the gas-phase dissociation Si(OMe)3(StBu)⁺ → Si(OMe)3 + StBu⁺ (rearranged) was studied in ωB97M-V//ωB97X-D3(BJ) (remark: not checked against measurements), where its 0 K dissociation energy equals 2.19 eV.
Sb-doped Cu Σ5 (210)[001] symmetric tilt grain boundary (fcc) (one segregated atom for every 0.86 nm² of boundary) was studied in DFT (r2SCAN) (remark: not checked against measurements), where its surface segregation energy from a substitutional site in bulk Cu, solute left at its as-cleaved site (negative if bound) equals -2.36 eV.
Within optB88-vdW//rev-vdW-DF2, the reaction NH3* → NH2* + H* on Si-terminated TiSi(210) (axes b < c < a) (remark: not checked against measurements) is found to have a Δ_rE for separately adsorbed species of 0.24 eV.
An O atom (of a hydroxyl; neighbours In at 2.11 Å (which has 6 O), In at 2.24 Å (6 O); H at 0.983 Å; 0.98 Å from the defect) at interstitial H (charge -1; as a hydroxyl; nearest metals In at 2.4 Å, In at 2.5 Å, Ga at 2.9 Å, Ga at 2.9 Å and In at 3.1 Å) in amorphous phase of In-Ga-Zn-O with 4:2:3 cation stoichiometry was studied in HSE06 on r²SCAN geometries (remark: such values missed their lab check; a learned potential made the glass; it may ionize in a larger cell; metals trap two of the electrons, and in HSE06 such forms are almost never as stable as charge +1; includes a lasting rearrangement of the glass), where its ¹⁷O C_Q equals 6.25 MHz and its EFG tensor asymmetry equals 0.63.
Within transition-state theory on rev-vdW-DF2//r²SCAN+rVV10, tetrakis(dimethylamido)hafnium adsorbed on amorphous Si₂N₂O substrate exposing 1.7 NH₂, 3.4 OH and 3.4 NH sites per square nanometer (1.18 nm² periodic slab, gas held at 10 Pa) (remark: not checked against measurements; crowded by its periodic images; one patch of a glass that a learned potential made; the adsorbed molecule has a nearly broken bond; the slab has a lower form) is found to have a log10 θ_eq of the intact molecule at 250 °C, neglecting reactions of -11.0.
Within rev-vdW-DF2, Si2H6 adsorbed on Ru(0001) precovered with 11.8 Si per nm² (1.02 nm² cell) (remark: the layer has a lower arrangement that the search missed) is found to have a net Bader charge of the adsorbate of -0.03 e, a change in surface work function after adsorption of -0.12 eV and a highest harmonic vibrational frequency of the adsorbate of 2155 cm-1.
The reaction [C2H5S2]* + MoO2Cl2 → Cl* + [C2H5S2]MoO2Cl at a full inhibitor layer of 1,2-ethanedithiol (bound by ethanedithiol + OH* → C2H5S2* + H2O; 2.7 per nm²) on amorphous Al2O3 with 7.2 OH per nm² (1.11 nm² cell, gas at 10 Pa) was studied in transition-state theory on ωB97M-V//r²SCAN+rVV10 (remark: not checked against measurements; an unconfirmed saddle; one patch of a glass that a learned potential made; the slab has a lower form; with estimated vibrations), where its Arrhenius activation energy of the reaction from the adsorbed state at 400 °C equals 0.57 eV, its lg(k/s⁻¹) for the reaction starting from the adsorbed state, 400 °C equals 8.9 and its decadic logarithm of the reaction probability per incident molecule at 400 °C equals -2.0.
Ba-doped tetragonal (P42/nmc) HfO₂ with Ba on 3.12% of cation sites and compensating vacancies on 1.56% of O sites (lattice-matched to the polar phase's (111) plane under -2% biaxial strain, own minimum-energy orientation, cation disorder from a single Hf₃₁BaO₆₃ SQS) was studied in HSE06 on r²SCAN+rVV10 geometries (remark: not checked against measurements; the tetragonal cell is distorted, and is tetragonal only on average), where its calculated E_gap (counting any defect levels) equals 5.83 eV.